Simulation summary

SrEuZr2O6 (space group Pmn21) by DFT (r2SCAN) → density ρ 6.23 g/cc, decomposition energy (negative if stable) 1 meV/atom, cohesive energy E_c 6.82 eV/atom
As4Ba2CoCr3 (space group C2/m) by DFT (r2SCAN) → density ρ 5.46 g/cc, decomposition energy (negative if stable) 100 meV/atom, cohesive energy E_c 3.68 eV/atom, D(E_F) 0.38 per eV per atom
H3NaSi (space group R3m) by DFT (r2SCAN) → density ρ 1.01 g/cc, cohesive energy E_c 2.60 eV/atom
LuAuGe (space group P63mc) by DFT (r2SCAN) → density ρ 12.35 g/cc, decomposition energy (negative if stable) -66 meV/atom, cohesive energy E_c 4.70 eV/atom, D(E_F) 0.11 per eV per atom
Br3CsTi (space group Pm-3m) by r2SCAN+rVV10 → density ρ 4.52 g/cc, cohesive energy E_c 3.65 eV/atom
ScSe3Y (space group Pnma) by r2SCAN+rVV10 → density ρ 5.14 g/cc, decomposition energy (negative if stable) 6 meV/atom, cohesive energy E_c 5.41 eV/atom
MnPS3 (space group C2/m) by r2SCAN+rVV10 → density ρ 2.96 g/cc, decomposition energy (negative if stable) -92 meV/atom, cohesive energy E_c 3.92 eV/atom
CoF7FeK (space group Imma) by r2SCAN+U → density ρ 3.12 g/cc, decomposition energy (negative if stable) 61 meV/atom